Computed values

CaPt3Si2 (C2/m) by r²SCAN -> states at the Fermi level per eV per atom of its element (Ca 3d) 0.24, states at the Fermi level per eV per atom of its element (Pt 5d) 0.27, states at the Fermi level per eV per atom of its element (Si 3p) 0.33
Ni2IrPd (P4/mmm) by r²SCAN -> states at the Fermi level per eV per atom of its element (Ni 3d) 0.74, states at the Fermi level per eV per atom of its element (Ir 5d) 0.92, states at the Fermi level per eV per atom of its element (Pd 4d) 0.60
Y5Rh6In (Immm) by r²SCAN -> states at the Fermi level per eV per atom of its element (Y 4d) 0.30, states at the Fermi level per eV per atom of its element (Rh 4d) 0.34, states at the Fermi level per eV per atom of its element (In 5s) 0.048, states at the Fermi level per eV per atom of its element (In 5p) 0.30
Fe3GeN (P-4m2) by r²SCAN -> states at the Fermi level per eV per atom of its element (Fe 3d) 0.61, states at the Fermi level per eV per atom of its element (Ge 4s) 0.050, states at the Fermi level per eV per atom of its element (Ge 4p) 0.20, states at the Fermi level per eV per atom of its element (N 2p) 0.091
MnNiRh14 (P4/mmm) by r²SCAN -> states at the Fermi level per eV per atom of its element (Mn 3d) 0.55, states at the Fermi level per eV per atom of its element (Ni 3d) 1.16, states at the Fermi level per eV per atom of its element (Rh 4d) 1.19
RuZn15 (P-6m2) by r²SCAN -> states at the Fermi level per eV per atom of its element (Ru 4d) 1.09, states at the Fermi level per eV per atom of its element (Zn 3d) 0.008
Ce2PO2 (P-3m1) by r²SCAN -> states at the Fermi level per eV per atom of its element (Ce 5d) 0.041, states at the Fermi level per eV per atom of its element (Ce 4f) 2.55, states at the Fermi level per eV per atom of its element (P 3p) 0.047, states at the Fermi level per eV per atom of its element (O 2p) 0.030
V2Mn3Si (Cmmm) by r²SCAN -> states at the Fermi level per eV per atom of its element (V 3d) 0.29, states at the Fermi level per eV per atom of its element (Mn 3d) 0.29, states at the Fermi level per eV per atom of its element (Si 3p) 0.17
UCuAsN (P4/nmm) by r²SCAN -> states at the Fermi level per eV per atom of its element (U 6d) 0.070, states at the Fermi level per eV per atom of its element (U 5f) 1.27, states at the Fermi level per eV per atom of its element (Cu 3d) 0.055, states at the Fermi level per eV per atom of its element (As 4s) 0.011, states at the Fermi level per eV per atom of its element (As 4p) 0.13, states at the Fermi level per eV per atom of its element (N 2p) 0.014
MgRuZn2 (P4/mmm) by r²SCAN -> states at the Fermi level per eV per atom of its element (Ru 4d) 0.97, states at the Fermi level per eV per atom of its element (Zn 3d) 0.009
Ti3Ir2Pd (P4/mmm) by r²SCAN -> states at the Fermi level per eV per atom of its element (Ti 3d) 1.03, states at the Fermi level per eV per atom of its element (Ir 5d) 0.30, states at the Fermi level per eV per atom of its element (Pd 4d) 0.28
Sr2Ni2Zn (R-3m) by r2SCAN+rVV10 -> states at the Fermi level per eV per atom of its element (Sr 4d) 0.69, states at the Fermi level per eV per atom of its element (Ni 3d) 0.61, states at the Fermi level per eV per atom of its element (Zn 3d) 0.023